- orthorhombic Ta2Mn2Ir3Rh (Fmmm): r2SCAN (remark: doubtful: it relaxed to a cell whose proportions differ from the given one's by over 8%) enthalpy of mixing ΔH_mix from the P4/mmm end members TaMnIr2 and TaMnRh2 -6.272 meV per atom, Poisson's ratio from the Hill-averaged bulk and shear moduli 0.311, speed of sound (longitudinal, polycrystalline) 4.848 km s⁻¹, polycrystalline transverse sound velocity 2.540 km s⁻¹, Debye characteristic temperature from elastic data 344.0 K